Computed values

Compound; Symmetry; Case; experimental value; Method; Remark; Result
MoS2; P63/mmc; -; -; HSE06+D3; -; calculated bandgap 1.23 eV
Ca2AsF3; P2221; -; -; hybrid DFT (HSE06); -; calculated smallest valence-to-conduction band separation at the same k-point 1.18 eV
YbNi3; R-3m; -; saturation moment per atom = 0.5 μB; DFT (r2SCAN); the magnetic order is undecided; net magnetic moment μ 0.33 μB/atom
BiRh3S6; P-31c; temperature: 900, bands: hse06, carriers: holes, doping: 19; -; AMSET without the carriers' screening of phonons (r2SCAN's bands fitted to HSE06's, with spin-orbit coupling); -; "AMSET hole drift mobility at T = 900 K 4 cm²/(V s); hole drift mobility along the second-best axis at T = 900 K from AMSET 4 cm²/(V s); POP share of the total hole scattering rate at 900 K (pure crystal) 98 %; polar optical phonon scattering rate of holes in the pure crystal at 900 K 233.0 per ps; AMSET-calculated mobility at 900 K for a hole concentration of 10¹⁹ cm⁻³ 4 cm²/(V s); p-type conductivity at p = 10¹⁹ cm⁻³ and 900 K (AMSET) 8 S/cm"